rev-vdW-DF2 gives ZnSc2GeO6 [P-3m1] an E_form of -2.4 eV/atom.
r2SCAN predicts that CdSrSc4O8 [P-31m] has an E_form of -3.0 eV/atom.
BEEF-vdW predicts that TiAsTe4 [P2/m] has an E_form of -0.3 eV/atom.
TM gives VB3 (vanadium boride) [R-3m] an E_form of -0.6 eV/atom.